Computed values

Q: What does r²SCAN give for Ag2CsF3 (#71) (remark: doubtful)?
A: The hole mass (harmonic mean over directions) is 2.034 m_e.

Q: What does r2SCAN+SOC give for Pt2TiYCa (#119)?
A: The formation energy is -0.83 eV/atom.

Task: estimate the rVV10 result for NbPtSe4 (#10).
Answer: density of states within about 0.2 eV of the Fermi level 0.620 states/eV per atom, shear modulus (Hill average) 15.02 GPa, Young's modulus (Hill average) 40.06 GPa and Poisson's ratio (Hill average) 0.334

Q: What does PBEsol+SOC give for Au2YSi2 (#139)?
A: The density of states within about 0.2 eV of the Fermi level is 0.245 states/eV per atom.